DFT results

When Y6Ag5Al (Cmmm) is calculated with DFT-r2SCAN, the elastic stiffness constant C44 is 35.4 GPa, the elastic stiffness constant C55 is 38.7 GPa and the elastic stiffness constant C66 is 23.4 GPa.
We ran DFT-r2SCAN on orthorhombic W₂RhIr₂B₅ (Imm2) and found that its elastic stiffness constant C44 is 187 GPa, its elastic stiffness constant C55 is 164 GPa and its elastic stiffness constant C66 is 179 GPa.
We ran DFT-r2SCAN on trigonal KCdZn₂(BO₃)₂F (P3̄1c) and found that its elastic stiffness constant C11 is 194 GPa, its elastic stiffness constant C12 is 93.6 GPa, its elastic stiffness constant C13 is 52.8 GPa, its elastic stiffness constant C33 is 95.0 GPa, its elastic stiffness constant C44 is 20.6 GPa and its elastic stiffness constant C15 is -3.8 GPa.
When Mn2(HPO3)F2 (Pnma) is calculated with r2SCAN+U, the elastic stiffness constant C44 is 32.4 GPa, the elastic stiffness constant C55 is 30.5 GPa and the elastic stiffness constant C66 is 36.0 GPa.
We ran r2SCAN+rVV10 on BaAg2AsSe4 (I222) and found that its elastic stiffness constant C44 is 4.1 GPa, its elastic stiffness constant C55 is 11.8 GPa and its elastic stiffness constant C66 is 14.9 GPa.
When Zr6CN (P-31c) is calculated with DFT-r2SCAN, the elastic stiffness constant C11 is 206 GPa, the elastic stiffness constant C12 is 104 GPa, the elastic stiffness constant C13 is 83.2 GPa, the elastic stiffness constant C33 is 240 GPa, the elastic stiffness constant C44 is 62.5 GPa and the elastic stiffness constant C15 is -12.9 GPa.
When tetragonal Mn₂Co₂IrPtGa₂ (P4̄m2) is calculated with DFT-r2SCAN, the elastic stiffness constant C11 is 324 GPa, the elastic stiffness constant C12 is 77.9 GPa, the elastic stiffness constant C13 is 162 GPa, the elastic stiffness constant C33 is 241 GPa, the elastic stiffness constant C44 is 122 GPa and the elastic stiffness constant C66 is 36.2 GPa.
We ran r2SCAN+U on triclinic CaZnMn₃Si₅O₁₅ (P1̄) and found that its elastic stiffness constant C24 is -5.2 GPa, its elastic stiffness constant C25 is -0.9 GPa, its elastic stiffness constant C26 is 6.0 GPa, its elastic stiffness constant C34 is 11.9 GPa, its elastic stiffness constant C35 is 10.7 GPa and its elastic stiffness constant C36 is -2.5 GPa.
We ran r2SCAN+U on orthorhombic NdFeO₃ and found that its elastic stiffness constant C11 is 253 GPa, its elastic stiffness constant C12 is 130 GPa, its elastic stiffness constant C13 is 141 GPa, its elastic stiffness constant C22 is 294 GPa, its elastic stiffness constant C23 is 136 GPa and its elastic stiffness constant C33 is 303 GPa.
When Sc4Pd2PtZn (R-3m) is calculated with DFT-r2SCAN, the elastic stiffness constant C11 is 170 GPa, the elastic stiffness constant C12 is 93.8 GPa, the elastic stiffness constant C13 is 83.9 GPa, the elastic stiffness constant C33 is 177 GPa, the elastic stiffness constant C44 is 30.8 GPa and the elastic stiffness constant C14 is -10.2 GPa.
We ran DFT-r2SCAN on AuAlCr4S8 (F-43m) and found that its elastic stiffness constant C11 is 143 GPa, its elastic stiffness constant C12 is 74.4 GPa and its elastic stiffness constant C44 is 44.5 GPa.
We ran r2SCAN+U on orthorhombic Fe₂PtO₆ (Pnnm) and found that its elastic stiffness constant C11 is 116 GPa, its elastic stiffness constant C12 is 77.6 GPa, its elastic stiffness constant C13 is 82.3 GPa, its elastic stiffness constant C22 is 307 GPa, its elastic stiffness constant C23 is 112 GPa and its elastic stiffness constant C33 is 231 GPa.